DFT results

Ca2TiSnPN3 (Pm), -2.4% biaxial strain in the (001) plane
functional: hybrid DFT (HSE06)
longest Ca bond length in the first coordination shell: 2.786 Å
lattice strain Δd/d_0 of the (001) planes: 2.072 %

Sr3CaAu6Ag2 (F222), at 0.5 GPa
functional: DFT (r2SCAN)
longest Ca bond length in the first coordination shell: 3.334 Å
relative volume change: -0.957 %